r²SCAN with semicore states run on a-InGaZnO4 (cooling rate 270 K/ps), Ga atom (bonded to 5 O at 1.90 to 2.03 Å), non-defective cell, melt-quench realization 1 (remark: such values missed their lab check; a learned potential made the glass) finished: ⁷¹Ga quadrupole coupling constant (C_Q) = 9.1 MHz